DFT results

α-cristobalite SiO2(101) with 4.9 F per nm², then modified (O replaced by 2 F: 3.7 per nm²), recoil ejection of SiF3 from the surface, kick along the outward normal to the group SiF3 as a whole, which has 1 Si-O bond to the surface and whose Si lies 1.02 Å below the highest atom, 1.63 nm² cell at 0 K, one trajectory after a recoil of 10.96 eV, the departing fragment being the kicked atoms with any ligands that hung on them, less any that have broken away
functional: r²SCAN molecular dynamics
magnetic moment within the departing fragment's atomic spheres at 12.14 fs: 0.00 μ_B
magnetic moment within the departing fragment's atomic spheres at 23.99 fs: 0.00 μ_B
magnetic moment within the departing fragment's atomic spheres at 40.5 fs: 0.00 μ_B
magnetic moment within the departing fragment's atomic spheres at 67.09 fs: 0.00 μ_B
magnetic moment within the departing fragment's atomic spheres at 105.9 fs: 0.02 μ_B
magnetic moment within the departing fragment's atomic spheres at 144.9 fs: 0.01 μ_B

initially bare monoclinic HfO2(-111), then modified (O replaced by 2 Cl: 5.3 per nm²), recoil ejection of HfCl2 from the surface, kick along the outward normal to the group HfCl2 as a whole with ligands that it shared with its neighbours, which has 4 Hf-O and 2 Cl-Hf bonds to the surface and whose Hf lies 5.73 Å below the highest atom, 1.31 nm² cell at 0 K, one trajectory after a recoil of 19.99 eV, the departing fragment being the kicked atoms with any ligands that hung on them, less any that have broken away
functional: r²SCAN molecular dynamics
remark: may be off, as the trajectory didn't conserve energy well
magnetic moment within the departing fragment's atomic spheres at 131.86 fs: 0.00 μ_B
magnetic moment within the departing fragment's atomic spheres at 165.13 fs: 0.00 μ_B
magnetic moment within the departing fragment's atomic spheres at 204.48 fs: 0.00 μ_B
magnetic moment within the departing fragment's atomic spheres at 243.48 fs: 0.00 μ_B
magnetic moment within the departing fragment's atomic spheres at 282.48 fs: 0.00 μ_B
magnetic moment within the departing fragment's atomic spheres at 321.48 fs: 0.00 μ_B

β-Si3N4(0001) with 6.0 NH2 and 6.0 NH per nm², then modified (NH2 replaced by Br: 0.7 per nm²), recoil ejection of SiBr from the surface, outward normal recoil of the entire SiBr group, E = 64.16 eV (3 Si-N bonds to the substrate, Si depth 2.30 Å from the topmost atom), 1.50 nm² lateral cell, 0 K, 1 trajectory, ejected fragment = kicked atoms + ligands carried along − any that split off
functional: r²SCAN molecular dynamics
magnetic moment within the departing fragment's atomic spheres at 36.67 fs: 0.02 μ_B
magnetic moment within the departing fragment's atomic spheres at 41.91 fs: 0.01 μ_B
magnetic moment within the departing fragment's atomic spheres at 87.02 fs: 0.57 μ_B
magnetic moment within the departing fragment's atomic spheres at 105.52 fs: 0.58 μ_B